DFT results

GaAmTeO6 (P-31c) by DFT (r2SCAN) → E_f -2.1 eV/atom
Sc2MgFe intermetallic (P4/mmm, no. 123) by DFT (r2SCAN) → E_f 0.0 eV/atom
Ba8Rh3Pt (R-3m) by r²SCAN+rVV10 → E_f -0.3 eV/atom
CoNi2Cu intermetallic (Pmmm, no. 47) by DFT (r2SCAN) → E_f 0.0 eV/atom
Cl4 F2 K2 Pu1 (C2/m, no. 12) by r²SCAN+rVV10 → E_f -2.7 eV/atom
ordered LaAs0.25P0.75 (Cmmm, no. 65) by r²SCAN+rVV10 → E_f -1.8 eV/atom
Ba2PuS6 (P42/nmc) by r²SCAN+rVV10 → E_f -1.8 eV/atom
TaSi (P213) by DFT (r2SCAN) → E_f -0.5 eV/atom
half-Heusler LaPtBi by r²SCAN+rVV10 → E_f -1.1 eV/atom
B2 Ba1 O5 Sr1 (P21/c, no. 14) by DFT (r2SCAN) → E_f -3.0 eV/atom
cesium praseodymium protactinium sulfide (Cs2Pr2PaS6) (C2/m, no. 12) by r²SCAN+rVV10 → E_f -2.1 eV/atom
SrPtAl11 intermetallic (C2/m, no. 12) by DFT (r2SCAN) → E_f -0.3 eV/atom
titanium niobium carbide (TiNb5C6) (C2/m, no. 12) by DFT (r2SCAN) → E_f -0.7 eV/atom
K2SnBi2 intermetallic (C2/m, no. 12) by r²SCAN+rVV10 → E_f -0.4 eV/atom
Zr4TiAl3 intermetallic (Pmma, no. 51) by DFT (r2SCAN) → E_f -0.4 eV/atom
sodium strontium europium antimonide (Na3SrEu2Sb3) (Amm2, no. 38) by r²SCAN+rVV10 → E_f -1.0 eV/atom